{"compound": "Ga2 La1 Zn2", "space_group": "I4/mmm", "system": "temperature: 300", "method": "PET-OMat, anharmonic (SCPH), static frequency at 300 K, on a structure that the potential relaxed and DFT didn't", "static frequency of the lowest Γ-point optical phonon at 300 K from SCPH with a machine-learned potential [cm-1]": 59}
{"compound": "Bi1 Cl1 O2 Sr1", "space_group": "Cmcm", "system": "temperature: 300", "method": "PET-MAD, anharmonic (SCPH), static frequency at 300 K, on a structure that the potential relaxed and DFT didn't", "static frequency of the lowest Γ-point optical phonon at 300 K from SCPH with a machine-learned potential [cm-1]": 79}
{"compound": "Bi1 Cl6 Na1 Rb2", "space_group": "R-3", "system": "temperature: 300", "method": "PET-OMAD, anharmonic (SCPH), static frequency at 300 K (on a structure that the potential relaxed and DFT didn't)", "static frequency of the lowest Γ-point optical phonon at 300 K from SCPH with a machine-learned potential [cm-1]": -10}
{"compound": "Ag1 Bi1 F4", "space_group": "P4/mmm", "system": "temperature: 300", "method": "PET-OMAD, anharmonic (SCPH), static frequency at 300 K (on a structure that the potential relaxed and DFT didn't)", "static frequency of the lowest Γ-point optical phonon at 300 K from SCPH with a machine-learned potential [cm-1]": 61}
{"compound": "Be1 P2 Zn2", "space_group": "P4_2/nmc", "system": "temperature: 300", "method": "PET-MAD, anharmonic (SCPH), static frequency at 300 K, on a structure that the potential relaxed and DFT didn't", "static frequency of the lowest Γ-point optical phonon at 300 K from SCPH with a machine-learned potential [cm-1]": -45}
{"compound": "LiBaI3", "space_group": "Cmcm", "system": "temperature: 300", "method": "PET-OMat, anharmonic (SCPH), static frequency at 300 K (on a structure that the potential relaxed and DFT didn't)", "static frequency of the lowest Γ-point optical phonon at 300 K from SCPH with a machine-learned potential [cm-1]": -33}
{"compound": "Br1 Cl1 Pb1", "space_group": "F-43m", "system": "temperature: 300", "method": "PET-OMAD, anharmonic (SCPH), static frequency at 300 K (on a structure that the potential relaxed and DFT didn't)", "static frequency of the lowest Γ-point optical phonon at 300 K from SCPH with a machine-learned potential [cm-1]": 58}
{"compound": "Cs2 I6 Po1", "space_group": "Fm-3m", "system": "temperature: 300", "method": "PET-MAD, anharmonic (SCPH), static frequency at 300 K (on a structure that the potential relaxed and DFT didn't)", "static frequency of the lowest Γ-point optical phonon at 300 K from SCPH with a machine-learned potential [cm-1]": 14}
{"compound": "Ge1 S1 Y2", "space_group": "I4_1/amd", "system": "temperature: 300", "method": "PET-OMAD, anharmonic (SCPH), static frequency at 300 K, on a structure that the potential relaxed and DFT didn't", "static frequency of the lowest Γ-point optical phonon at 300 K from SCPH with a machine-learned potential [cm-1]": 91}
{"compound": "Na1 Pb1 Sb1", "space_group": "P6_3mc", "system": "temperature: 300", "method": "PET-OMAD, anharmonic (SCPH), static frequency at 300 K (on a structure that the potential relaxed and DFT didn't)", "static frequency of the lowest Γ-point optical phonon at 300 K from SCPH with a machine-learned potential [cm-1]": 25}
{"compound": "Bi1 Cs1 K1 Na1", "space_group": "F-43m", "system": "temperature: 300", "method": "PET-OMAD, anharmonic (SCPH), static frequency at 300 K (on a structure that the potential relaxed and DFT didn't)", "static frequency of the lowest Γ-point optical phonon at 300 K from SCPH with a machine-learned potential [cm-1]": 55}
{"compound": "Cs2 K1 O4 Rb1", "space_group": "P-6m2", "system": "temperature: 300", "method": "PET-OMAD, anharmonic (SCPH), static frequency at 300 K (on a structure that the potential relaxed and DFT didn't)", "static frequency of the lowest Γ-point optical phonon at 300 K from SCPH with a machine-learned potential [cm-1]": 37}